Calculated properties

Task: estimate the r2SCAN + Landauer transport result for the hcp Ti(0001) / bcc W(110) junction (listed from the bottom up, matched at 14:15 surface cells, strained by up to 1%, close-packed rows parallel) (remark: this method missed its lab check; an idealized interface; may not be converged).
Answer: AR 2.84 fΩ m², ⟨R⟩ for electrons impinging from the bottom Ti lead 65.3 %, mean reflection coefficient for electrons arriving from the top W layer 70.5 % and areal Landauer conductance 0.2389 ×10¹⁵ S/m²

Q: What does HSE give for near-interface O vacancy in SiO<sub>2</sub>/Si(111) (2.5 Å from interface 2 in a-SiO<sub>2</sub>, coordinated by 2 Si) (remark: one site in one model; one charge is only metastable; a lower state of another sort isn't counted; this method missed its lab check)?
A: The defect level (+1/0) above E<sub>V</sub> of silicon is -2.52 eV, the E<sub>CBM</sub>(Si) − ε(+1/0) is 3.64 eV, the ε(+1/0) − E<sub>VBM</sub>, a-SiO<sub>2</sub> is 1.10 eV and the (+1/0) charge transition level below the CBM of amorphous SiO<sub>2</sub> is 6.37 eV.

Task: estimate the r2SCAN-D4/SMD//B3LYP-D4 result for the aqueous-phase H<sub>2</sub>O<sub>2</sub>/NH<sub>3</sub> oxidation of the Si–Si bond in a SiH<sub>2</sub>(SiH<sub>3</sub>)-SiH<sub>3</sub> cluster representing silicon (3 additional explicit water molecules, 1 M preassociated etchant, stepwise oxidation) (remark: this method missed its lab check; the change with temperature is unreliable).
Answer: log10 of the Eyring rate constant per bond (s⁻¹) at 80 °C and 1 M preassociated etchant 2.8

Q: What does r2SCAN ΔSCF give for a Zn atom (neighbours O at 1.95, 1.96, 2.00 and 2.12 Å; nearest metal Zn at 2.82 Å) in amorphous In-Zn mixed oxide with a molar In-to-Zn ratio of 1:1 (pristine structure from quench run 1) (remark: not checked against measurements; a learned potential made the glass)?
A: The Zn 2p binding energy relative to the average for zinc in the defect-free film is 0.24 eV.

Q: What does r2SCAN+rVV10 give for P21/c HfO<sub>2</sub> containing clusters of neighboring substitutional Si atoms at an overall cation fraction of 12.5% (no applied stress or strain, modeled with a Hf<sub>28</sub>Si<sub>4</sub>O<sub>64</sub> cell) (remark: not checked against measurements; the monoclinic phase is strongly distorted)?
A: The smallest of the three pseudocubic lattice parameters is 5.005 Å, the middle pseudocubic lattice parameter is 5.053 Å and the maximum pseudocubic lattice parameter is 5.319 Å.

Task: estimate the LAK on r2SCAN geometries result for a Zn atom (bonded to 4 O at 1.94 to 2.08 Å) in low-density a-InGaZnO<sub>4</sub> (ρ = 5.24 g/cm³) (pristine structure from quench run 8) (remark: such values missed their lab check; a learned potential made the glass).
Answer: ⁶⁷Zn quadrupolar coupling constant C_Q 21.2 MHz

Q: What does DD-PBE0 on HSE06 geometries give for a Ga-on-N antisite defect (GaN) in gallium nitride (charge q = 0, electron spin 1, symmetry ≈ C_3v)?
A: The sum of Ga atomic spin populations is 1.33 electrons and the sum of N atomic spin populations is 0.67 electrons.

Task: estimate the ωB97M-V//r2SCAN+rVV10 result for the reaction O-H* + SiMe2(tBu)(NMe2) → O-SiMe2(tBu)* + HNMe2 (SiMe2(tBu)(NMe2) = (tert-butyl)(dimethylamino)dimethylsilane) on amorphous Al<sub>2</sub>O<sub>3</sub> with 7.2 OH/nm² (1.11 nm² surface unit cell) (remark: r2SCAN+rVV10 missed its lab check on barriers; one patch of a glass that a learned potential made; the saddle may be that of another motion; the slab has a lower form).
Answer: activation energy E<sub>a</sub> referenced to the adsorbed state 1.17 eV and transition-state energy relative to the separated reactants 0.07 eV

Task: estimate the HSE06 (partly with r2SCAN force constants) + T-matrix and Boltzmann transport result for a C atom occupying a B lattice site (CB) in cubic boron arsenide (F-43m) (N<sub>defect</sub> = 1e20 cm^-3, charge state +1, free-carrier scattering omitted) (remark: the same calculation in r2SCAN missed its lab check on dopants that give free carriers).
Answer: reduction in lattice thermal conductivity at 300 K 53 % and Δ(1/κ) at 300 K 0.70 m K/kW

Q: What does ωB97X-D3(BJ) give for the addition WOF<sub>4</sub>(g) + SiH<sub>4</sub>(g) → WH(SiH<sub>3</sub>O)F<sub>4</sub>(g)?
A: The entropy of activation at 298 K with respect to the free reactants (singlet channel, 1 bar standard state) is -135.7 J/(mol K) and the ΔZPE‡ (singlet, relative to separated reactants) is 7.8 kJ mol⁻¹.

Q: What does rev-vdW-DF2//r2SCAN+rVV10 give for the reaction HfCl4 → HfCl3* + Cl* at a full inhibitor layer of (dimethylamino)trimethylsilane (bound by SiMe3(NMe2) → SiC3H9* + C2H6N*; 1.3 per nm²) on pristine C54-TiSi<sub>2</sub>(001) (1.57 nm² surface unit cell) (remark: not checked against measurements; the inhibitors move aside, over an unknown barrier; the slab has a lower form; the top may be a constrained point on the way into the layer)?
A: The transition-state energy relative to the separated reactants is -0.32 eV and the transition-state energy difference between the inhibited and uninhibited surfaces (inhibited − uninhibited, each at its best site) is 2.90 eV.

Q: What does rev-vdW-DF2//r2SCAN+rVV10 give for the reaction MoOCl4 → MoOCl3* + Cl* at a full inhibitor layer of 3-hexyne (bound by hexyne → C6H9* + ½ H2; 3.4 per nm²) on bare W(110) (1.48 nm² cell) (remark: not checked against measurements; a product has no bond to the surface, and might desorb)?
A: The ΔE, separated reactants → adsorbed products is -1.21 eV.

Task: estimate the r2SCAN on r2SCAN+rVV10 geometries result for one NO molecule in densified amorphous SiO2 (at one cell's lowest site, centred 2.51 Å from the nearest atom of the undisturbed glass, closest contact N to O 2.57 Å) (remark: not checked against measurements; the glass is a bond-switching model; the search can miss sites where the gas takes an electron or reacts).
Answer: binding energy of the dissolved species in the host (free gas as zero, negative if bound) 0.32 eV

Task: estimate the r2SCAN+rVV10 result for wurtzite AlN with Sc on 25% of the cation sites ((0001) film at +1% biaxial strain, one quasi-random Al36Sc12N48 cell, single domain).
Answer: clamped-ion piezoelectric stress constant e33 -0.43 C/m2, internal-strain term of e33 2.99 C/m2 and C33 (clamped-ion) 374 GPa

Q: What does r2SCAN+rVV10 give for polar o-ZrO<sub>2</sub> co-doped with cation-site Ta (3.12%) and anion-site N (1.56%) (relaxed lattice parameters and positions (zero stress), one Zr<sub>31</sub>TaO<sub>63</sub>N SQS, no configurational averaging)?
A: The calculated density is 6.183 g/cm^3 and the effective infrared-active mode frequency is 307 cm-1.

Task: estimate the ωB97X-D3(BJ) result for gaseous SiCl3(SH) (name: trichloro(sulfanyl)silane).
Answer: stockholder (Hirshfeld) charge on Si 0.31 e, Hirshfeld atomic charge of each Cl -0.09 e and SH group Hirshfeld charge -0.03 e

Q: What does rev-vdW-DF2 give for the reaction SiH3OC(CH3)(CHC(CH3)(O))* → acac* + SiH3* on Cu(111) (acac: acetylacetonate) (remark: this method missed its lab check; a lower, chelated state may have been missed; it probably has a faster way to split)?
A: The intrinsic activation energy of the surface step, from the adsorbed reactant is 0.52 eV.

Task: estimate the r2SCAN-D4//ωB97X-D3(BJ) result for electron-impact cracking of W(CO)<sub>5</sub>(N<sub>2</sub>) gas to W(CO)<sub>5</sub>⁺ + N<sub>2</sub> + 2e⁻ (remark: not checked against measurements).
Answer: 0 K thermochemical threshold energy 9.66 eV

Task: estimate the HSE result for Si on N's site next to a vacancy of N in beta-Si3N4 (P63/m) (on the N site with 3 Si neighbours at a mean 1.73 Å and the N site with 3 Si neighbours at a mean 1.74 Å, net spin 1 μB at charge +3 and 0 μB at charge +2) (remark: the pair isn't bound at some charges; such energies were too low in their lab check).
Answer: vertical emission energy for radiative capture of an electron by the defect in charge state +3 4.97 eV and vertical absorption energy for exciting a valence band electron to the defect at charge +3 0.80 eV

Task: estimate the rev-vdW-DF2 result for Ir(Me-amd)(CO)2 adsorbed on Si-terminated IrSi(011) (axes b < a < c) (Me-amd: N,N'-dimethylacetamidinate) (remark: this method missed its lab check on binding energies).
Answer: harmonic Gibbs free energy of adsorption at 10 Pa and 200 °C -1.86 eV, harmonic Gibbs free energy of adsorption at 10 Pa and 300 °C -1.50 eV and harmonic Gibbs free energy of adsorption at 10 Pa and 400 °C -1.16 eV

Q: What does r2SCAN+rVV10 give for the reaction H* + H* → H2(g) (recombinative desorption) with one atom from each of two neighbouring top atoms that aren't dimerised (GeH-H and GeH-H) on H-terminated Ge(001)-(2×1) under −1.5% biaxial strain (surface cell area 2.48 nm²) (remark: this method missed its lab check on barriers; a lower path may exist)?
A: The reaction barrier is 2.11 eV and the barrier for the back reaction out of an intermediate is 2.18 eV.

Task: estimate the PBEsol + Boltzmann transport with electron-phonon scattering result for L12 TaRh<sub>3</sub> (remark: the same calculation in r2SCAN missed its lab check on Hall coefficients for a constant mean free path).
Answer: ordinary low-field Hall coefficient R<sub>H</sub> at 295 K (negative for electrons) 3.65 ×10⁻¹⁰ m³/C and phonon-limited μ<sub>H</sub>(295 K) 46 cm²/Vs

Task: estimate the harmonic transition-state theory on RPBE//rev-vdW-DF2 result for the surface reaction CH<sub>2</sub>COH_ads → CH<sub>2</sub>CO_ads + H_ads on single-crystal Ir(111).
Answer: decadic logarithm of the forward rate coefficient in s⁻¹ at 200 °C 7.2, decadic logarithm of the forward rate coefficient in s⁻¹ at 300 °C 8.2, decadic logarithm of the forward rate coefficient in s⁻¹ at 400 °C 8.9 and log10 of the reverse rate constant in s⁻¹ at 300 °C, per site at unit coverages 8.4

Q: What does r2SCAN+rVV10 give for one Ni atom on free-standing monolayer 1T-ZrS2 with two S vacancies, one in each face and as close as they can be (where it lands) (remark: the spin state depends on the k-mesh)?
A: The Hirshfeld spin moment of Ni is 0.02 μ_B and the total spin moment of the cell is 2 μ_B.